antifluorite Mg₂Sn was studied in r2SCANh, where its formation energy from the elements equals -0.28 eV/atom. Measurements on Mg2Sn (Fm-3m) find a formation enthalpy of -76.57 kJ/mol, or -0.2645 eV/atom.
Within revTPSS, Ca₁₂Al₁₄O₃₃ in I4̄ is found to have a mean atomic volume of 14.7 Å^3/atom.